DFT results

At the r2SCAN level, a Zr3Pd4Bi2Sb2(100) slab (No. 121) (2 Pd termination above Zr3Bi2Sb2) shows a surface energy of 1.25 J/m2.
At the r2SCAN level, an YAgW2O8(11-1) slab (No. 12) (half a plane of O termination above half a plane of O and Ag) shows a surface energy of 0.69 J/m2.
According to r2SCAN+U, a CoP2O6(100) slab (No. 15) (O (out of PO) termination above half a plane of Co, O, P (out of PO) and O) has a surface energy of 0.80 J/m2.
At the r2SCAN level, the (110) surface of ErFe4Al8 (I4/mmm) (ending in half a plane of Fe over 2 Al) shows a surface energy of 2.02 J/m2.
At the r2SCAN level, a Ga2TiO5(011) slab (No. 63) (half a plane of O termination above GaTiO) shows a surface energy of 0.85 J/m2.
At the r2SCAN+rVV10 level, a PtSe4(100) slab (No. 14) (Se termination above Se and Pt) shows a surface energy of 0.20 J/m2.
At the r2SCAN level, a MnS2(010) slab (No. 58) (S termination above Mn) shows a surface energy of 0.34 J/m2.
At the r2SCAN+rVV10 level, a La6As3PS2(11-2) slab (No. 12) (La6As3PS2 termination above La6As3PS2) shows a surface energy of 0.79 J/m2.
According to r2SCAN, an orthorhombic Mo4O11(011) slab (No. 62) (half a plane of O termination above MoO) has a surface energy of 0.80 J/m2.
At the r2SCAN level, a B2 ScMg(111) slab (No. 221) (half a plane of Sc termination above Mg) shows a surface energy of 1.31 J/m2.
According to r2SCAN+rVV10, a La3InTe6(110) slab (No. 36) (Te termination above LaTe) has a surface energy of 0.56 J/m2.
According to r2SCAN+rVV10, a CuC5N2H5I(011) slab (No. 2) (H termination above H and H) has a surface energy of 0.12 J/m2.